Calculated properties

Ag(SO2)(AsF6) in P21/c, #14
functional: DFT-r2SCAN
density: 3.78 g/cc
energy above the lowest-energy combination of other phases: 11 meV/atom
crystal binding energy relative to isolated atoms: 3.59 eV/atom

Pu2Al3Ge3 in Pmmm, #47
functional: r²SCAN+rVV10
density: 8.74 g/cc
energy above the lowest-energy combination of other phases: 19 meV/atom
crystal binding energy relative to isolated atoms: 4.29 eV/atom
DOS at the Fermi level: 0.84 per eV per atom